DFT results

Crystal & Space group & System & Theory & Remark & Result \\
\hline
Se & Pmma, No. 51 & (010)-plane biaxial strain: +1.5%, cell clamped out of plane & PBEsol & - & density of states within about 0.2 eV of the Fermi level 0.523 states/eV per atom; mean in-plane stress, positive in tension 1.579 GPa \\
TlGaPAs & R3m & - & WC & doubtful & density of states within about 0.2 eV of the Fermi level 0.068 states/eV per atom \\
C1 N1 Ti1 V1 & R3m, No. 160 & -2% uniaxial strain parallel to [1-100] & PBEsol & - & density of states within about 0.2 eV of the Fermi level 0.397 states/eV per atom; mean Fermi velocity 4.429 10⁵ m/s; energy relative to the unstrained cell 5.866 meV/atom; uniaxial stress, positive in tension -10.31 GPa \\
Al3 Ir1 Ni1 Rh1 & P4mm, No. 99 & - & r2SCAN & - & density of states within about 0.2 eV of the Fermi level 0.398 states/eV per atom \\
Si2CGe & P-4m2 & - & PBE+D3(BJ) & - & density of states within about 0.2 eV of the Fermi level 0.203 states/eV per atom \\
Cr1 Pt1 Te4 & P2/m, No. 10 & at p = 8 GPa & r2SCAN & - & density of states within about 0.2 eV of the Fermi level 0.297 states/eV per atom; spin polarisation near the Fermi level 2.33 %; largest spin moment on one atom 2.972 μB \\
InB3N2P2 & P3m1 & on the lattice of GaB3N2P2 & PBE+D3(BJ) & - & density of states within about 0.2 eV of the Fermi level 0.162 states/eV per atom \\
Al3 Pt2 & P-3m1, No. 164 & - & LDA & - & density of states within about 0.2 eV of the Fermi level 0.177 states/eV per atom \\